Simulation summary

rutile cell of 16 TiO2 formula units with 2 Ti replaced with Al and 1 O atom removed, lowest-energy configuration found, relaxed to zero stress, space group Cm
functional: PBEsol
remark: not checked against measurements
softest optical mode frequency at Γ (47 atoms per cell, LO-TO splitting not included): 65 cm-1
highest long-wavelength optical phonon frequency (47-atom cell, no longitudinal-transverse splitting): 883 cm-1

InGaZnO4 (P2/m, #10), (Sn_In–V_In) defect complex, Ga and Zn ordered in rows, charge -1, spin 1/2, on the In site with 6 O at a mean 2.19 Å and the In site with 6 O at a mean 2.19 Å, about C1 symmetry, nucleus: In with 6 O at 2.09 to 2.26 Å, 2.23 Å from the atom with the most spin
functional: DD-PBE0 on HSE06 geometries
remark: the isotropic part lacks core polarization
A_iso(¹¹⁵In): -77.0 MHz
axial component of the ¹¹⁵In hyperfine tensor, (A∥ − a_iso)/2: -2.13 MHz

single interstitial Cu atom in a-Zr61Ni39, geometry-optimized from the largest cavities, site average
functional: r2SCAN
remark: not checked against measurements; a learned potential made the glass; some hops end in hardly any well
saddle-point energy of the lowest-barrier hop relative to bulk Cu: 0.70 eV

gas-phase dissociative electron attachment e⁻ + HfCp2H2 → HfCp2H + H⁻
functional: PBE0-D3(BJ)//ωB97X-D3(BJ)
remark: not checked against measurements
0 K thermochemical threshold energy: 2.42 eV

α-quartz SiO2 (P3221), As on Si's site next to interstitial O, in its lowest form at each charge
functional: DD-r2SCAN
remark: not checked against measurements
acceptor level (0/-1) above Ev: 4.79 eV
pressure coefficient of the (0/-1) charge transition level with respect to the valence band edge: 108 meV/GPa
pressure coefficient of EC − ε(0/-1): 21 meV/GPa

[MoF(OH)4(H2O)]− in water, distorted octahedral, triplet
functional: ωB97M-V/SMD//B3LYP-D4 with no outer waters
partial charge on Mo from IAO population analysis: 1.71 e
IAO charge on the F ligand: -0.72 e
IAO charge on the water ligand: 0.13 e
⟨q_IAO⟩ of the OH ligands: -0.53 e
IAO charge on the most positive H: 0.428 e
electron spin population at the molybdenum centre: 1.86

β-Si3N4 (P63/m, #176), point defect P_N, on N bonded to 3 Si at 1.74 Å on average, magnetization 1 μB per cell at charge -1 and 0 μB per cell at charge -2, not the lowest-energy form at charge -2
functional: r2SCAN + one-dimensional multiphonon theory with HSE06 coupling
remark: one charge is never the lowest (negative U); from an extrapolated curve; other routes probably dominate; such values missed their lab check badly, and real capture can be far faster
direct multiphonon hole capture cross-section at room temperature, charge state -2: 8.7e-23 cm²

the reaction BN* → B* + N* on Co/Si-terminated CoSi(100)
functional: optB88-vdW//rev-vdW-DF2
remark: the same calculation in rev-vdW-DF2 missed its lab check; the saddle has no imaginary mode on a rigid slab
transition-state energy relative to the adsorbed reactant: 1.79 eV